* Ag2Y2Se3S (Cm): PET-OMAD-S (machine-learned potential) arithmetic mean of the Voigt and Reuss shear moduli 18.99 GPa, polycrystalline Young's modulus (Hill) 50.27 GPa, maximum zone-centre phonon frequency ω_max of the modelled cell 267.4 cm-1, formation energy referenced to the C2/m phases of YAgS2 and YAgSe2 4.056 meV/atom, VRH Poisson's ratio 0.323, longitudinal sound speed in the polycrystalline material 3.577 km/s
* In2Ga2N3As (Pmm2), +2.4% biaxial strain in the (010) plane: r2SCAN softest optical mode frequency at q = 0 (negative if unstable) 65.12 cm-1
* RhYLiSb (F-43m): optB88-vdW (remark: without LO-TO splitting) highest-frequency Γ mode without LO–TO splitting 318 cm-1
* Nb2ZrTe6 (P-31m), with the lattice vectors of ZrTi2Te6: HISS calculated electronic band gap 0.00 eV
* ScGaLi2O4 (I-4), with the lattice vectors of Li2GaAlO4: LDA+U calculated lowest direct bandgap 4.870 eV
* ScLuSe2O6F2 (Pm): r2SCAN unit-cell edge length a 4.206 angstrom, b 6.774 angstrom, c 6.400 angstrom, volumetric mass density 4.674 g/cm3, average nearest-neighbor distance ⟨dNN⟩ 1.828 angstrom, interaxial angle β in the conventional cell 94.11 deg
* BiCo4Mn4Sb3 (P-43m): TM (remark: doubtful: it includes the strain energy of another functional's geometry) formation energy from the elements -0.05 eV per atom
* AlGaIn2As4 (R3m): PBEsol formation energy from the elements -0.26 eV per atom
* PbMn3 (Pm-3m): r2SCAN+SOC (remark: not the ground state) magnetic moment per atom 3.01 μ_B/atom
* Ca2BaCs2Se4 (C2/m): r2SCAN+D3(BJ) effective mass of electrons 0.32 m_0
* ordered Ti0.75Zr0.25C (P-6m2): r2SCAN formation energy from the elements -0.85 eV per atom
* Cs2N3Br (P4/mbm): optB88-vdW (remark: doubtful) harmonic average of the effective mass of holes over crystal directions 2.977 m_0